First-principles data

crystal	system	functional	remark	result
bare hexagonal La2O3(0001)	reaction HfCl4 → HfCl3* + Cl* (dissociative adsorption), 1.20 nm² cell	HSE06-D3(BJ)//r2SCAN+rVV10	r2SCAN+rVV10 missed its lab check on barriers; a lower path may exist; the saddle may be that of another motion	energy barrier measured from the adsorbed state 0.68 eV; TS energy vs. separated reactants -2.65 eV; E$_a$,rev 0.04 eV
an isolated pair of neutral Nb and Ta atoms	lowest electronic state found, classical scattering by the repulsive part of the potential, by centre-of-mass energy	scalar-relativistic LDA	not checked against measurements	MTCS at 100 eV 4.59 Å²; MTCS at 300 eV 3.14 Å²; MTCS at 1000 eV 1.86 Å²; MTCS at 3000 eV 1.05 Å²
tetragonal (P42/nmc) HfO2 with Ba on 3.12% of the cation sites and compensating vacancies on 1.56% of the O sites	clamped to the polar phase's (001) plane at 0% biaxial strain, in its own lowest orientation, one quasi-random Hf31BaO63 cell	r2SCAN+rVV10	the tetragonal cell is distorted, and is tetragonal only on average	effective coordination number (ECN) of Ba 8.3; d$_{mean}$(Ba), bond length 2.639 Å; effective coordination number (ECN) of Hf 6.6; d$_{mean}$(Hf), bond length 2.133 Å; effective coordination number (ECN) of O 3.3; d$_{mean}$(O), bond length 2.138 Å
bare Cu2O(111)	ordered monolayer of the phosphonic acid C11H25O3P (R-PO(OH)2 → RPO3H* + H*, R = undecyl, H* on a surface anion), 4.84 molecules per nm², 3 per cell	r2SCAN+rVV10 on rev-vdW-DF2 geometries	this kind of calculation missed its lab check; such changes were mostly too negative; a non-stoichiometric surface may be more stable; not every molecule is bonded to the surface; protons moved, so the layer isn't quite the equation's product; includes a rearrangement of the surface	coating-induced vacuum level shift without band bending -1.05 eV